transition-state theory on optB88-vdW//r²SCAN+rVV10 run on β-Si3N4(0001) with 6.0 OH and 6.0 NH per nm², reaction O-H* + Ru(cymene)(chd) → O-Ru(chd)(cymene·H)* (Ru(cymene)(chd) = (1,3-cyclohexadiene)(p-cymene)ruthenium), 1.50 nm² cell, gas at 10 Pa (remark: r2SCAN+rVV10 missed its lab check on sticking probabilities; a lower path may exist; the saddle may be that of another motion; the slab has a lower form; with estimated vibrations) finished: decadic logarithm of the rate coefficient in s⁻¹ for reaction out of the adsorbed state at 250 °C = -0.9
r2SCAN run on reduced-density amorphous InGaZnO4 (ρ = 5.24 g cm⁻³), In atom (bonded to 4 O; to 5 O without the defect; 2.44 Å from the defect) at an O vacancy holding two H (charge 0; as two H on metals; the missing O was bonded to 2 In and 1 Ga; nearest metals Ga at 1.8 Å, In at 2.3 Å, In at 2.4 Å, Ga at 3.2 Å and Ga at 3.4 Å) (remark: such values missed their lab check, which had only other elements; a learned potential made the glass) finished: ¹¹⁵In quadrupole coupling C_Q (eQV_zz/h) = 324 MHz, ηQ = 0.09
HSE06 run on cubic diamond (C), point defect Cu_C, charge -1, spin 1, about C2v symmetry, nucleus: C with 4 C at 1.53 to 1.55 Å, 3.86 Å from the atom with the most spin, mean of 4 alike finished: ¹³C Fermi contact term a = 8.27 MHz, axial component b of the carbon-13 hyperfine tensor (A∥ = a + 2b) = 1.12 MHz, local spin population from Voronoi analysis = 0.016 electrons, s-orbital spin population in the atom's PAW sphere = 0.002 electrons, p-orbital spin population in the atom's PAW sphere = 0.009 electrons
rev-vdW-DF2 run on the reaction SiI* + H* → HI* + Si* on Ni/Si-terminated NiSi(111) (remark: not checked against measurements) finished: reaction energy with each species adsorbed separately = 1.52 eV
r²SCAN+rVV10 run on a-SiO2 (4.1 OH/nm²), band of the skeletal bend at N bonded to two C and Si (mixed with the skeletal bend at Si bonded to two C, N and O; one mode per cell) at the reacting site after the step O-H* + SiMe3(NMe2) → O-SiMe2(NMe2)* + CH4, cell area 1.5 nm² (remark: such values missed their lab check in r2SCAN+rVV10; one small patch, and a learned potential made the glass; noisy force constants; the product may have lower forms; less sure, as it couples to atoms that were held) finished: harmonic frequency = 435 cm^-1, harmonic wavenumber ν̃ of the deuterated analogue (D instead of H) = 379 cm^-1
r2SCAN run on wurtzite Al0.75Sc0.25N carrying Be on the cation sublattice at 8.33% site occupancy and O on the anion sublattice at 8.33% site occupancy, zero stress, single Al32Sc12Be4N44O4 SQS, monodomain state (remark: not checked against measurements) finished: piezoelectric constant e33 = 2.26 C/m², piezoelectric constant e31 = -0.55 C/m², piezoelectric constant e15 = -0.21 C/m², e31,f = -1.66 C/m²
PBE0-D3(BJ)//ωB97X-D3(BJ) run on gas-phase reaction WF6 + SiH3OSiOSiH3 → W(SiF(OSiH3)2)F5, second reactant: a molecular model of a twofold Si, which is a silylene; surface modeled: silica (remark: not checked against measurements) finished: enthalpy of reaction at 298 K = -143.0 kJ/mol
harmonic transition-state theory on r²SCAN+rVV10//rev-vdW-DF2 run on SiClN(CH3)2* → N(CH3)2* + SiCl* on Ni-terminated δ-Ni2Si(100) (lattice parameters b < a < c) (remark: the same calculation in rev-vdW-DF2 missed its lab check on barriers) finished: log10(kf/s⁻¹) at 200 °C = 1.4, log10(kf/s⁻¹) at 300 °C = 3.4, log10(kf/s⁻¹) at 400 °C = 4.9, log10(k_rev/s⁻¹) at 300 °C, per site at unit coverages = 7.8
rev-vdW-DF2 run on CH2OH adsorbed on Ru(0001) precovered with 1.9 (EtCp) per nm², 1.59 nm² cell finished: closest C(ads)–Ru(surf) contact = 2.14 Å, closest H(ads)–Ru(surf) contact = 1.95 Å, closest O(ads)–Ru(surf) contact = 2.30 Å, longest C-H bond length in the adsorbate = 1.16 Å, d_C–O of the adsorbed species = 1.48 Å, d_O–H of the adsorbed species = 0.98 Å
r²SCAN-D4//ωB97X-D3(BJ) run on dissociation of gas-phase BCl(AsH3) on electron capture into neutral Cl and a loose fragment complex of overall formula B(AsH3)⁻ (remark: not checked against measurements; the neutral has a lower form) finished: Eth (thermochemical, 0 K) = 3.77 eV
ωB97M-V//ωB97X-D3(BJ) run on ZrCl(OH)2 + Cl⁺ dissociation channel of isolated ZrCl2(OH)2⁺ (remark: not checked against measurements) finished: energy of dissociation at 0 K = 7.51 eV
r²SCAN+rVV10 run on polar orthorhombic (Pca21) Hf0.5Zr0.5O2 with Lu on 12.5% of the cation sites and Ta on 12.5% of the cation sites, stress-free, one quasi-random Hf12Zr12Lu4Ta4O64 cell finished: direction-averaged clamped-strain static permittivity = 23.4, κ along the long axis a (static, fixed strain) = 20.7, εb at fixed strain (static) = 25.6, low-frequency dielectric constant along [001], the polar axis, at constant strain = 24.0
B3LYP-D4/C-PCM with 12 explicit outer waters run on [SnF6]²⁻(aq), singlet with an octahedral ligand arrangement finished: average Sn–F bond length = 2.005 Å, number of hydrogen bonds donated to outer-sphere water molecules = 0.00, number of hydrogen bonds accepted from outer-sphere water molecules = 9
rev-vdW-DF2 run on SiHF2 adsorbed on Ru/Si-terminated CsCl-type RuSi(110) finished: closest Si(ads)–Ru(surf) contact = 2.35 Å, closest H(ads)–Ru(surf) contact = 1.70 Å, d_F–Si of the adsorbed species = 1.61 Å, d_Si–H of the adsorbed species = 1.79 Å
scalar-relativistic LDA run on isolated neutral Co–Ru diatomic system, ΔE = E_pair − ΣE_atom, lowest electronic state identified (remark: not checked against measurements) finished: interaction energy at a separation of 0.7 Å = 535.4 eV, interaction energy at a separation of 0.8 Å = 299.5 eV, interaction energy at a separation of 0.9 Å = 173.0 eV, interaction energy at a separation of 1 Å = 100.8 eV, interaction energy at a separation of 1.1 Å = 57.79 eV, interaction energy at a separation of 1.2 Å = 31.90 eV
r²SCAN+rVV10 run on BCl3 adsorbed on Si(111), with one H on each top Si atom, coverage 0.87 per nm², intact (remark: not checked against measurements) finished: binding energy to the surface (negative if bound) = -0.24 eV
HSE06 on r²SCAN geometries run on Ga-Zn-O in the amorphous phase (Ga:Zn at. ratio 1:1), Zn atom (bonded to 4 O; 3.55 Å from the defect) at an O vacancy holding two H (charge 0; as two H on metals; the missing O was bonded to 2 Ga and 1 Zn; nearest metals Ga at 1.8 Å, Zn at 1.9 Å, Ga at 2.2 Å, Zn at 3.2 Å and Ga at 3.2 Å) (remark: such values missed their lab check; a learned potential made the glass) finished: ⁶⁷Zn quadrupolar coupling constant C_Q = 17.3 MHz
PBEsol on rescaled r²SCAN geometries run on VC (Fm-3m), point defect Va_V^0, defect reconstructed by off-site displacement of host C, elemental reference state for the missing V (remark: not checked against measurements; run without spin, though r2SCAN would give the crystal moments) finished: energy of formation = 4.19 eV
rev-vdW-DF2 run on an adlayer of atomic Pt on Si-terminated PtSi(011) (axes b < a < c), 1.58 nm² cell (remark: not checked against measurements; the surface itself rearranges; lies above a mixture of thinner and denser layers in rev-vdW-DF2; may be far too high, as forms that rebuild the surface were set aside) finished: ΔEf per adsorbate at 7.6 nm^-2 vs. Pt(s), mean = 0.07 eV, ΔEf per adsorbate at 10.1 nm^-2 vs. Pt(s), mean = 0.00 eV
r2SCAN run on wurtzite AlN with 8.33% Sc on the cation sublattice, stress-free, single Al44Sc4N48 special quasirandom structure, collective polarization reversal through the hexagonal-BN-like intermediate (remark: not checked against measurements) finished: polarization switching barrier = 191.7 meV per formula unit, energy offset of the reversed-polarization state from the starting state, without dopant migration = 0.0 meV per formula unit
r²SCAN with a full core hole run on amorphous InGaZnO_x (In/Ga/Zn molar ratio 10/1/1), O atom (neighbours Ga at 1.84 Å (which has 4 O), In at 2.08 Å (5 O), In at 2.13 Å (5 O)), no defects, quench #1, broadening = 1 eV, energy calibrated to expt. ZnO peak (remark: such values missed their lab check; a learned potential made the glass) finished: X-ray absorption onset E_onset at the O K edge (0.25 Mb criterion) = 531.69 eV, center of gravity of the O K-edge absorption from 528 to 548 eV = 538.57 eV, O K-edge NEXAFS peak position (1st of 2) = 534.0 eV, O K-edge XAS peak position (peak 2 of 2) = 540.0 eV
ωB97M-V/C-PCM//B3LYP-D4 run on the aqueous cleavage of the Si-N bond of Si(CH3)(NH2)2-NHSiH3 (a cluster model of SiCN) by F⁻, 3 further explicit waters, etchant at 1 mol/L, associative path (remark: this method missed its lab check) finished: relative Gibbs energy of the pre-reactive complex (25 °C, separated reactants as zero) = 33.9 kJ/mol, Gibbs free energy of the first transition state (Si-F bond formation) relative to the separated reactants at 25 °C = 74.5 kJ/mol, Gibbs free energy at 25 °C of adduct intermediate Int1 referenced to the infinitely separated reactants = 56.2 kJ/mol, free energy of the hydrogen-transfer transition state TS2 with respect to the isolated reactants at 25 °C = 96.0 kJ/mol, relative Gibbs energy of the adduct INT2 (25 °C, separated reactants as zero) = 82.3 kJ/mol, relative Gibbs energy of the post-reaction complex (25 °C, separated reactants as zero) = 63.5 kJ/mol
HSE06 on r²SCAN geometries run on In-Zn-O in the amorphous phase (In:Zn at. ratio 1:5), Zn atom (bonded to 4 O; 3.67 Å from the defect) at an O vacancy holding one H (charge +1; as H on metal; the missing O was bonded to 4 Zn; nearest metals Zn at 2.0 Å, Zn at 2.1 Å, Zn at 2.2 Å, Zn at 2.6 Å and Zn at 3.6 Å) (remark: such values missed their lab check; a learned potential made the glass; includes a lasting rearrangement of the glass; the sign means little, as η is near 1) finished: ⁶⁷Zn quadrupolar coupling constant C_Q = 19.4 MHz
CCSD(T)//ωB97X-D3(BJ) run on gas-phase dissociative ionization e⁻ + AlCl3(NCMe) → AlCl2(NCMe) + Cl⁺ + 2 e⁻, NCMe: acetonitrile (remark: not checked against measurements) finished: Eth (thermochemical, 0 K) = 18.24 eV